In3BAs4 [Pm], Fe substituting for In (site 2 of 3), 16.7% Fe; GGA-PBE (remark: doubtful: the moment doesn't fit the electron count, so bands are partly filled on this k-mesh); net spin moment of the cell: 3.594 μB; largest spin moment on one atom: 2.979 μB
ordered MoS₀.₅Te₁.₅ [P-3m1, No. 164], Nb atom occupying a Mo lattice site (Nb_Mo) (next to 6 Te), 1 out of 12; DFT-LDA (remark: doubtful); net spin moment of the cell: 0.001 μB; largest spin moment on one atom: 0.000 μB
MgSiO₃ [C2/m, No. 12], Ga atom occupying a Mg lattice site (Ga_Mg), 1 out of 6; DFT-LDA (remark: doubtful); net spin moment of the cell: 0.027 μB; largest spin moment on one atom: 0.009 μB
zhangpeishanite (BaFCl), Se atom occupying a Cl lattice site (Se_Cl), 1 out of 8; r²SCAN; net spin moment of the cell: 0.999 μB; largest spin moment on one atom: 0.509 μB